Calculated properties

formula  symmetry  system  functional  remark  result
N on Si's site near the interface of pseudomorphic Si0.75Ge0.25 on Si(001)  -  7.9 Å into Si0.75Ge0.25 from interface 1, local environment 1 Ge + 3 Si  TASK  one site in one model; the same calculation in HSE06 missed its lab check  defect effective U parameter centered on charge state 0 0.65 eV
one Mn atom on free-standing single-layer h-BN with one missing B atom, under 4% biaxial tensile strain  -  adatom binding site, substrate supercell of 71 atoms  r²SCAN+rVV10  -  E_HOMO vs. vacuum level on the side with the atom -4.60 eV; LUMO energy relative to the vacuum level on the atom's side -3.94 eV
thermal ALD cycle WOF4 / purge / CH3CH(CH3)OH / purge for W on W(110)  -  doses: 10 Pa for 2 s then 100 Pa for 10 s, with 5 s purges  a mean-field microkinetic model on RPBE//rev-vdW-DF2 (worse than guessing on published processes)  this model missed its lab check; saturation is unsure, as dense layers rebuild the surface; no growth of W; that may be false, as this functional puts deposition too far uphill  net W growth per cycle at 100 °C 0.00 atoms/nm²; net W growth per cycle at 200 °C 0.00 atoms/nm²; net W growth per cycle at 300 °C 0.00 atoms/nm²
α-cristobalite SiO2(101) surface with 4.9 single silanol groups per nm²  -  surface O atom (bonded to Si, and to Zr of the adsorbate; level with the adsorbate-free surface's top heavy atom; one of 2 alike) beside the adsorbed product of the step O-H* + O-ZrCl3* → (O)2ZrCl2* + HCl (earlier: ZrCl4 binds at O-H and loses Cl as HCl), adsorbate coverage of 0.61 per nm²  PBEsol ΔSCF on r²SCAN+rVV10 geometries  its lab check passed, but had no case like this; the product may have lower forms  O 1s core-level binding energy (CLBE, from the surface's pre-adsorption vacuum level, aligned to one measured peak) 537.46 eV; XPS chemical shift of O 1s from the substrate component -0.49 eV
RhAl  Pm-3m  Cu migration by the vacancy mechanism, on Rh's site, paired with a vacancy of Rh  RPBE on r²SCAN geometries  not checked against measurements; an upper bound; activation energies built on it missed their lab check  migration energy for three-dimensional diffusion 3.12 eV; maximum saddle-point energy of the dopant-moving jumps, with the lowest dopant–vacancy pair as zero 2.11 eV
reaction HCOOH* → HCO* + OH* on Ir(111) precovered with 1.2 (EtCp) per nm²  -  supercell area of 1.61 nm²  harmonic transition-state theory on r²SCAN+rVV10//rev-vdW-DF2  the same calculation in rev-vdW-DF2 missed its lab check on clean surfaces' barriers  log₁₀ of the forward rate constant kf (s⁻¹) at 200 °C 9.7; log₁₀ of the forward rate constant kf (s⁻¹) at 300 °C 10.0; log₁₀ of the forward rate constant kf (s⁻¹) at 400 °C 10.2; log10 of the reverse reaction rate per site in s⁻¹ at unit coverages and 300 °C 9.4
C2H5-precovered Ru(0001) (4.9 C2H5 per nm²) with adsorbed HCOOH  -  supercell area of 1.02 nm²  RPBE//rev-vdW-DF2  the same calculation in rev-vdW-DF2 missed its lab check on clean surfaces; the layer has a lower arrangement that the search missed; the search may have missed a lower arrangement of the layer  surface binding energy of the adsorbate, Eb (negative if bound) 0.33 eV; change in adsorbate binding energy from the clean surface (positive = weakened, negative = strengthened) 0.51 eV
zinc-blende AlAs  F-43m  vacancy of Al next to interstitial H, charge -2, C3v symmetry, local vibrational mode: the 2nd highest of 2, a bend or wag of H across its bond to As, 2-fold degenerate  r2SCAN meta-GGA  -  proportion of the vibrational mode's kinetic energy localised on the hydrogen of the defect 0.90